Simulation summary

When SmZnSn in P63/mmc, #194 is calculated with r²SCAN, the reflectivity at 450 nm is 50 %, the reflectivity at 550 nm is 48 %, the reflectivity at 633 nm is 56 % and the reflectivity at 650 nm is 57 %.
When TaRu6In5 in Cmmm, #65 is calculated with r²SCAN, the formation energy from the elements is -0.15 eV atom⁻¹.
When La4PtSe3 in Cmmm, #65 is calculated with r2SCAN+rVV10, the V/N is 28.2 Å^3/atom.
We ran r²SCAN on Ba3Sr(C2O4)4 in P1, #1 and found that its average QTAIM charge of Ba is 1.71 e, its average QTAIM charge of Sr is 1.72 e, its average QTAIM charge of C is 1.75 e and its average QTAIM charge of O is -1.30 e.
When CsRbSrI4 in I4mm, #107 is calculated with r2SCAN+rVV10, the m_h* (ab plane) is 3.6 m0 and the m_h* (∥ c) is 1.9 m0.
When CoPtCuGa in F-43m, #216 is calculated with r²SCAN, the NN Co–Cu separation is 2.57 Å, the NN Co–Ga separation is 2.57 Å and the NN Pt–Cu separation is 2.57 Å.
When CdPaPuO6 in P42nm, #102 is calculated with r²SCAN, the hull distance is 66 meV atom⁻¹, the cohesive energy of the solid is 6.02 eV atom⁻¹, the ρ is 8.49 g/cm^3 and the formation energy per atom including spin-orbit coupling is -2.986 eV atom⁻¹.
We ran r²SCAN on Sc2NiIr in Fm-3m, #225 and found that its N_3d(E_F) of Sc in states/(eV·Sc atom) is 0.38, its N_3d(E_F) of Ni in states/(eV·Ni atom) is 0.59 and its N_5d(E_F) of Ir in states/(eV·Ir atom) is 0.24.
When CaLa2CrO6 in P-1, #2 is calculated with r2SCAN+U, the stiffness matrix element C45 is -4.2 GPa, the stiffness matrix element C46 is -6.5 GPa and the stiffness matrix element C56 is 17.4 GPa.
When ZrCo3Si2 in P6/mmm, #191 is calculated with r²SCAN, the position of the reflectivity dip is 700 nm and the minimum reflectance of the dip is 48 %.
When SrSbF7 in P-1, #2 is calculated with r²SCAN, the average QTAIM charge of Sr is 1.76 e, the average QTAIM charge of Sb is 3.42 e and the average QTAIM charge of F is -0.74 e.
When NaLa5Se8 in I-4 is calculated with r2SCAN+rVV10, the m_h* (ab plane) is 0.82 m0 and the m_h* (∥ c) is 4.2 m0.